## clean Ta(110), surface Ta atom (bonded to H and 10 Ta, and to C of the adsorbate; level with the adsorbate-free surface's top heavy atom; one of 3 alike) beside reacted GaMe3 (split into CH3Ga (on Ta) and 2 × CH3 (on Ta)), at a coverage of 0.81/nm²
RPBE ΔSCF on r2SCAN+rVV10 geometries results
remark: its lab check passed, but had no case like this; other products may be lower
Ta 4f7/2 core-level binding energy relative to EF (calibrated against one experimental peak): 22.03 eV
ΔBE(Ta 4f7/2) vs. the substrate peak: 0.46 eV

## bare θ-TaN(0001), ending in Ta, surface Ta atom (bonded to H and 3 N, and to Si of the adsorbate; level with the adsorbate-free surface's top heavy atom) beside reacted SiMe3(NMe2) (split into C4H12NSi (on Ta), CH2 (on Ta) and H (on Ta)), at a coverage of 1.12/nm²
r2SCAN ΔSCF on r2SCAN+rVV10 geometries results
remark: its lab check passed, but had no case like this; the surface is metastable, as it has a lower form; its calibration, in a metal, may not carry over; other products may be lower
Ta 4f7/2 core-level binding energy relative to EF (calibrated against one experimental peak): 22.61 eV